According to SevenNet-0 (machine-learned potential), Li3POSe3 in Cm (remark: without LO-TO splitting) has a highest optical phonon frequency at Γ of 805 1/cm.
At the PET-OMat-S (machine-learned potential) level, MnSi6 in Cmcm (remark: without LO-TO splitting) shows a highest optical phonon frequency at Γ of 533 1/cm.
According to rev-vdW-DF2, BiBr2I in C2/m (remark: without LO-TO splitting) has a highest optical phonon frequency at Γ of 155 1/cm.
According to PBEsol, Nb2FeIr3 in Cmmm (remark: without LO-TO splitting) has a highest optical phonon frequency at Γ of 238 1/cm.
At the MACE-MPA-0 (machine-learned potential) level, Ba2OsCoO6 in Fm-3m (remark: not the ground state; without LO-TO splitting) shows a highest optical phonon frequency at Γ of 650 1/cm.
According to PBEsol, LiLaS2 in R-3m (remark: without LO-TO splitting) has a highest optical phonon frequency at Γ of 276 1/cm.
At the PBEsol level, W2Mo5 in I4/mmm (remark: without LO-TO splitting) shows a highest optical phonon frequency at Γ of 256 1/cm.
At the PBEsol level, TlS in I4/mcm (on the lattice of TlSe) (remark: without LO-TO splitting) shows a highest optical phonon frequency at Γ of 285 1/cm.
According to EAM (force field), ZrCo5 in Cmmm (remark: without LO-TO splitting) has a highest optical phonon frequency at Γ of 302 1/cm.
At the CHGNet 0.3.0 (machine-learned potential) level, PuCoC2 in Amm2 (+2.25% (001) biaxial strain) (remark: without LO-TO splitting) shows a highest optical phonon frequency at Γ of 1158 1/cm.
According to GFN1-xTB (tight binding), HfPt7 in Fm-3m (remark: without LO-TO splitting) has a highest optical phonon frequency at Γ of 146 1/cm.
According to CHGNet 0.3.0+D3(BJ) (machine-learned potential), Ba2HgMoO6 in I4/m (remark: without LO-TO splitting) has a highest optical phonon frequency at Γ of 729 1/cm.